Calculated properties

TiNbSbO6 (P-1) was studied in HSE06, with a core hole, where its spread of O 1s binding energies across sites (HSE06) equals 0.78 eV. BiInO2 (No. 11) (element: O) was studied in HSE06, with a core hole, where its spread of O 1s binding energies across sites (HSE06) equals 0.61 eV. tristrontium aluminate (No. 139) was studied in HSE06, with a core hole, where its spread of O 1s binding energies across sites (HSE06) equals 0.16 eV. TiSn2O4 (No. 135) was studied in HSE06, with a core hole, where its spread of O 1s binding energies across sites (HSE06) equals 0.18 eV.